DFT (PBE) gives Nb4MoOs3 (Im-3m) a G-modulus of 88 GPa and a tensile modulus of 238 GPa.
r2SCAN meta-GGA gives intermetallic Y2Au5In (P4/mmm) a G-modulus of 18 GPa and a tensile modulus of 51 GPa.
r2SCAN meta-GGA gives BaAgGe (barium silver germanide) (R32) a G-modulus of 24 GPa and a tensile modulus of 60 GPa.
r2SCAN meta-GGA predicts that CaMg3SiN4 (I41/a) has a G-modulus of 76 GPa and a tensile modulus of 192 GPa.
r2SCAN meta-GGA gives LiRh2P2 (lithium rhodium phosphide) (I4/mmm) a G-modulus of 52 GPa and a tensile modulus of 140 GPa.
r2SCAN meta-GGA predicts that Zn2InGaO5 (zinc indium gallium oxide) (P63/mmc) has a G-modulus of 55 GPa and a tensile modulus of 150 GPa.
DFT (PBE) gives SrBeO2 (I-42d) a G-modulus of 49.5 GPa and a tensile modulus of 130 GPa.
DFT (PBE) gives Sc2TiNi2Si3 (scandium titanium nickel silicide) (Cmcm) a G-modulus of 66 GPa and a tensile modulus of 170 GPa.